DFT results

According to r2SCAN+U, Cs2KNiF6 (space group I4/mmm) (remark: the magnetic order is undecided) has a largest atomic moment of 0.91 μB, a magnetisation of 0.07 T and a lead of parallel spins over the best other order of 0.0 meV per magnetic atom.

At the r2SCAN+rVV10 level, Cs2AgFeBr6 (space group Fm-3m) shows a formation energy of -1.25 eV/atom.